Formula	Symmetry	Functional	Mean atomic volume [Å³ per atom]
Pd5Cu2In	I4/mmm	r2SCAN	15
W2GaSi3	P4mm	r2SCAN	14